We ran MACE-MPA-0 (machine-learned potential) on an In-on-Tl substitution (InTl) (site 1 of 2) in Tl$_{6}$SI$_{4}$ [P4/mnc] (1 in 24) and found that its substitution energy is 0.3 eV.